{"formula": "orthorhombic Ag2SO4", "sg": "Fddd", "xc": "r²SCAN+D4", "theoretical density [g/cm³]": 5.49, "ΔE vs. competing phases [meV atom⁻¹]": -104, "experiment": "density 5.45 g/cm³ (orthorhombic)"}
{"formula": "RaAgAs", "sg": "P63/mmc", "xc": "r²SCAN+rVV10", "theoretical density [g/cm³]": 7.79, "cohesive energy E_c [eV/atom]": 3.48}
{"formula": "BLiPt3", "sg": "P-62m, No. 189", "xc": "DFT (r2SCAN)", "theoretical density [g/cm³]": 13.79, "ΔE vs. competing phases [meV atom⁻¹]": 115, "cohesive energy E_c [eV/atom]": 5.40, "D(E_F) [per eV per atom]": 0.31}
{"formula": "CdHfO4Rb2", "sg": "P2/m, No. 10", "xc": "DFT (r2SCAN)", "theoretical density [g/cm³]": 6.90, "ΔE vs. competing phases [meV atom⁻¹]": 67, "cohesive energy E_c [eV/atom]": 4.81}
{"formula": "K2ZnP2O7", "sg": "C2", "xc": "DFT (r2SCAN)", "theoretical density [g/cm³]": 2.83, "cohesive energy E_c [eV/atom]": 4.79}
{"formula": "RhGeTe", "sg": "Pbca", "xc": "r²SCAN+rVV10", "theoretical density [g/cm³]": 8.55, "ΔE vs. competing phases [meV atom⁻¹]": -106, "cohesive energy E_c [eV/atom]": 4.67}
{"formula": "LiNaPtSn", "sg": "F-43m, No. 216", "xc": "DFT (r2SCAN)", "theoretical density [g/cm³]": 8.12, "ΔE vs. competing phases [meV atom⁻¹]": 87, "cohesive energy E_c [eV/atom]": 3.37, "D(E_F) [per eV per atom]": 0.37}
{"formula": "CCl12Hf6", "sg": "R-3, No. 148", "xc": "r²SCAN+rVV10", "theoretical density [g/cm³]": 6.04, "ΔE vs. competing phases [meV atom⁻¹]": 94, "cohesive energy E_c [eV/atom]": 5.24}
{"formula": "TlBiO3", "sg": "R3c", "xc": "DFT (r2SCAN)", "theoretical density [g/cm³]": 9.84, "ΔE vs. competing phases [meV atom⁻¹]": 28, "cohesive energy E_c [eV/atom]": 3.56}
{"formula": "PbFCl-type CaBrF", "sg": "P4/nmm", "xc": "DFT (r2SCAN)", "theoretical density [g/cm³]": 3.71, "ΔE vs. competing phases [meV atom⁻¹]": -24, "cohesive energy E_c [eV/atom]": 4.73}
{"formula": "AlN", "sg": "Aem2", "xc": "DFT (r2SCAN)", "theoretical density [g/cm³]": 3.08, "ΔE vs. competing phases [meV atom⁻¹]": 150, "cohesive energy E_c [eV/atom]": 5.67, "experiment": "AlN (P63mc): cohesive energy 5.76 eV per atom (heats of formation); AlN (wurtzite, P63mc): density 3.25 g/cm³ (300 K)"}
{"formula": "Ba2O6PaY", "sg": "P2_1/c, No. 14", "xc": "DFT (r2SCAN)", "theoretical density [g/cm³]": 6.85, "cohesive energy E_c [eV/atom]": 6.81}
{"formula": "Ge2RuTb2", "sg": "C2/m, No. 12", "xc": "DFT (r2SCAN)", "theoretical density [g/cm³]": 9.04, "ΔE vs. competing phases [meV atom⁻¹]": -2, "D(E_F) [per eV per atom]": 0.53}
{"formula": "Al7Cu16Sm6", "sg": "Fm-3m, No. 225", "xc": "DFT (r2SCAN)", "theoretical density [g/cm³]": 7.36, "ΔE vs. competing phases [meV atom⁻¹]": 22, "D(E_F) [per eV per atom]": 0.54}
{"formula": "HgNbS2", "sg": "P-6m2, No. 187", "xc": "DFT (PBE)", "theoretical density [g/cm³]": 6.47, "ΔE vs. competing phases [meV atom⁻¹]": -14, "cohesive energy E_c [eV/atom]": 4.13, "D(E_F) [per eV per atom]": 0.60}
{"formula": "Li2O", "sg": "Fm-3m, No. 225", "xc": "DFT (r2SCAN)", "theoretical density [g/cm³]": 2.08, "ΔE vs. competing phases [meV atom⁻¹]": -734, "cohesive energy E_c [eV/atom]": 3.98, "experiment": "density 2010 kg/m³ (298 K, theoretical density), cohesive energy 1168 kJ/mol (atomization energy of the solid, per formula unit)"}